Simulation summary

| Formula | System | Functional | Remark | Mean cation Bader charge in cation layer 1 (counted from the surface, mean of both faces) [e] | Mean cation Bader charge in cation layer 2 (counted from the surface, mean of both faces) [e] | Mean cation Bader charge in cation layer 3 (counted from the surface, mean of both faces) [e] |
|---|---|---|---|---|---|---|
| a free-standing (100) film of 6 cation layers cut from non-polar orthorhombic (Pbcn) HfO2 | indexed on a 4.9 × 5.7 × 5.2 Å cell, with 1 × (O replaced by 2 F) on each face per 30 Å² cell | r2SCAN+rVV10 | not checked against measurements | 2.65 | 2.66 | 2.67 |
| isolated slab with 6 metal-atom layers built from bulk P42/nmc Hf0.5Zr0.5O2 in the (001) orientation | indices based on a 3.6 × 3.6 × 5.2 Å unit cell, layered Hf/Zr ordering, 1 adsorbed HF per face, 26 Å² surface cell | r2SCAN+rVV10 | not checked against measurements; the film left that phase as it relaxed, and what it became depends on the search | 2.67 | 2.67 | 2.67 |